Simulation summary

Sr2Ir4InSn3 (P-4m2) | r2SCAN meta-GGA | zz component of the Sr electric-field-gradient tensor in its principal axis system 2.06 ×10²¹ V/m² | Sr-site field-gradient asymmetry parameter 0.08 | magnitude of e²qQ/h at the Sr site 15.2 MHz | Sr NQR frequency ν<sub>NQR</sub> (highest line) 2.54 MHz | zz component of the In electric-field-gradient tensor in its principal axis system -2.08 ×10²¹ V/m² | In-site field-gradient asymmetry parameter 0.00